With DFT (r2SCAN), we obtain for O trapped at a vacancy of C in VC (Fm-3m) (O next to 6 V) (remark: run without spin, though r2SCAN would give the crystal moments) a nearest O–V separation of 2.20 Å and a distance from O to the nearest ideal C lattice site (vacant) of 0.00 Å.
Calculations on Al(C2H5)Cp adsorbed on Al/Cu-terminated θ-CuAl2(101) with rev-vdW-DF2 yield a q$_{ads}$ (Bader) of 0.29 e, an adsorption-induced work function change at a coverage of one adsorbate per 1.41 nm² of -0.57 eV and a maximum harmonic vibrational wavenumber of the adsorbate of 3132 cm^-1.